{"formula": "gaseous SiH2(OH)2", "case": "name: dihydroxysilane", "xc": "ωB97X-D3(BJ)", "center-to-ligand Si-H separation [Å]": 1.479, "center-to-ligand Si-O separation [Å]": 1.646, "angle H-Si-H [deg]": 113, "smallest hydrogen–silicon–oxygen angle [deg]": 104, "largest hydrogen–silicon–oxygen bond angle [deg]": 111, "angle O-Si-O [deg]": 113}
{"formula": "thermal ALD of TiSi₂ on Si-terminated C54 TiSi₂(111) using TiF₄ followed by SiH₂Cl₂", "case": "doses: 10 Pa for 2 s then 100 Pa for 10 s, with 5 s purges", "xc": "a mean-field microkinetic model on r²SCAN+rVV10//rev-vdW-DF2 (worse than guessing on published processes)", "remark": "this model missed its lab check; some by-products' volatility is assumed; saturation is unsure, as dense layers rebuild the surface; a dose's limit may be the assumed depth at some temperatures", "minimum ALD-window substrate temperature (50–400 °C scanned) [°C]": 150}
{"formula": "ZrO₂:Te (Pca2₁, Te on 3.12% of cation sites)", "case": "stress-free, one quasi-random Zr31TeO64 cell", "xc": "HSE", "remark": "not checked against measurements", "B_VRH [GPa]": 203, "Hill-averaged shear modulus [GPa]": 107}
{"formula": "4H-SiC", "sg": "P63mc", "case": "interstitial H, net spin 0 μB at charge +1 and 1 μB at charge 0", "xc": "HSE06 + one-dimensional multiphonon theory", "remark": "one charge is never the lowest (negative U); one vibration describes it poorly; from an extrapolated curve; other routes probably dominate; such values missed their lab check badly, and real capture can be far faster", "electron capture cross section by direct multiphonon emission at room temperature for the defect in charge state +1 [cm²]": 1.8e-15, "electron capture cross section by direct multiphonon emission at 150 K for the defect in charge state +1 [cm²]": 3.3e-15, "electron capture cross section by direct multiphonon emission at 450 K for the defect in charge state +1 [cm²]": 1.6e-15, "Cn (300 K, direct multiphonon capture, defect charge q = +1 before capture) [cm³/s]": 3.5e-08, "Eσ for electron capture near 300 K, initial charge state q = +1 [eV]": -0.02}
{"formula": "the gas-phase reaction Ir(allyl)(cod) → Ir(allyl) + cod", "case": "cod: 1,5-cyclooctadiene", "xc": "ωB97M-V//PBE0-D3(BJ)", "remark": "not checked against measurements", "bond strength as the dissociation enthalpy at T = 298 K [kJ/mol]": 377.7, "reaction Gibbs free energy at 298 K and 1 bar [kJ/mol]": 317, "reaction Gibbs free energy at 500 K and 1 bar [kJ/mol]": 276, "reaction Gibbs free energy at 700 K and 1 bar [kJ/mol]": 236}
{"formula": "interstitial F in amorphous Ga2O3", "case": "at a site where it rests at charge -1 as a fluoride ion, with F bonded to Ga at 1.94 Å, Ga at 2.13 Å, Fermi level at the conduction band minimum, against ½F2", "xc": "r²SCAN", "remark": "a learned potential made the glass; not checked against measurements; one site in one model", "formation energy of the defect in the -1 charge state [eV]": -3.52}
{"formula": "Cl-passivated Si₀.₅Ge₀.₅(100)-2×1 (1 Cl/dimer atom) at an added O coverage of 19.6 atoms nm⁻²", "case": "reaction 1/2 O2(g) → O(surface), 1.23 nm² cell", "xc": "r²SCAN+rVV10", "remark": "this method missed its lab check on metals; a rebuilt layer, which a real surface needn't reach; one random arrangement of the alloy", "average ΔE of reaction over the coverage range from zero to the present coverage [eV]": -3.92, "average reaction energy from 13.1 per nm² to this coverage [eV]": -4.04}
{"formula": "EtNH2 adsorbed on Si(100)-(2×1), with one Cl on each dimer atom", "case": "coverage 0.85 per nm², intact", "xc": "RPBE-D3//r²SCAN+rVV10", "remark": "not checked against measurements", "adsorption energy (negative if bound) [eV]": -0.24}
{"formula": "amorphous HfO₂ with 6.7 OH/nm²", "case": "reaction O-H* + Hf(OtBu)4 → O-Hf(OtBu)3* + tBuOH (Hf(OtBu)4 = tetrakis(tert-butoxo)hafnium) at a full inhibitor layer of acetylacetone (enol) (bound by Hacac + OH* → C5H7O2* + H2O; 3.3 per nm²), less one molecule per cell,, 1.19 nm² cell, gas at 10 Pa", "xc": "transition-state theory on rev-vdW-DF2//r²SCAN+rVV10", "remark": "not checked against measurements; a surface atom is drawn up, over an unknown barrier; an unconfirmed saddle; crowded by its periodic images; one patch of a glass that a learned potential made; with estimated vibrations", "Ea(from adsorbed state, 250 °C) in the Arrhenius rate law [eV]": 1.87, "log10 of the forward rate constant from the adsorbed state (s⁻¹) at 250 °C": -9.2}
{"formula": "a 4-atom Ta cluster on bare GaN(10-10)", "case": "unreacted with the surface", "xc": "GGA-PBEsol", "remark": "the same calculation in r2SCAN+rVV10 missed its lab check; rests on an intact structure that is metastable against reacting with the surface; the flat form isn't level", "energy of the heaped or upright form less the flat-lying form [eV]": 1.71}
{"formula": "Si3Ge (P-4m2) with In on 1.56% of the Ge sites (1.9×10²⁰ cm⁻³)", "case": "ordered alloy, periodic array of neutral dopants, at the undoped r2SCAN lattice, no spin-orbit coupling", "xc": "r²SCAN", "remark": "not checked against measurements; the mass is rough, as the band is strongly mixed", "relative band velocity at EF (doped/undoped, with the dopant-array band-folding correction)": 0.94}
{"formula": "rutile-structured TiO₂ with Ti-site Zr substitution (1 in 8 f.u.)", "case": "(110) film at 0% biaxial strain, space group C2/m, the ideal rutile cell's axes a ≤ b, single domain at 0 K and fixed strain", "xc": "DFT-LDA", "remark": "the same calculation in r2SCAN+rVV10 missed its lab check; for one orientation of the dopants; undoped rutile TiO2 comes out much too soft", "mean zero-frequency dielectric permittivity ε(0)": 177, "static dielectric constant perpendicular to the film": 135, "static relative permittivity along the a axis": 155, "static permittivity in the b direction": 155, "static k value in the c direction": 222}
{"formula": "Mo(110) (clean surface)", "case": "H2O adsorbed on a full inhibitor layer of trimethoxy(propyl)silane (bound by Si(nPr)(OMe)3 → SiC5H13O2* + CH2O* + ½ H2; 2.0 per nm²), 1.54 nm² cell", "xc": "transition-state theory on rev-vdW-DF2//r²SCAN+rVV10", "remark": "r2SCAN+rVV10 missed its lab check on layers' densities and losses", "log10 of the first-order rate constant for molecular desorption in s⁻¹ at 150 °C": 12.2}
{"formula": "SiCl₂I(ads) → SiCl₂(ads) + I(ads) on Si-terminated TaSi₂(10-12)", "xc": "rev-vdW-DF2", "remark": "not checked against measurements; the surface itself rearranges", "energy change of the surface reaction, each species adsorbed on its own [eV]": -0.36}
{"formula": "reaction 2 Al(C2H5)3(g) + 1/2 [RhCl3]2(g) → RhAl(s) + AlCl3(g) + 3 C2H4(g) + 3 C2H6(g)", "xc": "rev-vdW-DF2", "remark": "this method missed its lab check, putting depositions too far uphill", "E_elec(products) − E_elec(reactants) [eV]": -6.45, "reaction free energy ΔG(T = 200 °C, pi = 1 bar for each gas) [eV]": -9.14, "reaction free energy ΔG(T = 300 °C, pi = 1 bar for each gas) [eV]": -9.66, "reaction free energy ΔG(T = 400 °C, pi = 1 bar for each gas) [eV]": -10.17}
{"formula": "atomic N adlayer on Al-terminated θ-CuAl₂(001)", "case": "1.46 nm² cell", "xc": "rev-vdW-DF2", "remark": "not checked against measurements; the surface itself rearranges", "E_form per adsorbate (mean, 10.9 nm⁻², N₂(g) reference) [eV]": -1.78, "E_form per adsorbate (mean, 13.7 nm⁻², N₂(g) reference) [eV]": -1.53}